Simulation summary

1. ZnPb3S4 in Pm-3m, no. 221: SevenNet-l3i5 (machine-learned potential) K0 55 GPa
2. Al2PbBr6 in R3, no. 146: r²SCAN+D3(BJ) ΔEf -1.25 eV per atom
3. MgRhSi2 in Cmcm: hybrid DFT (HSE06) electronic density of states near the Fermi level (within about 0.2 eV) 0.238 states/eV per atom
4. In3Al2Ga2P2As5 in Cm, no. 8: hybrid DFT (HSE06) density ρ 4.734 g/cc, mean nearest-neighbor separation 2.455 Å, unit cell dimension a 17.91 Å, cell parameter along the b axis 4.101 Å, lattice parameter c 10.04 Å, β (conventional cell) 112.1 deg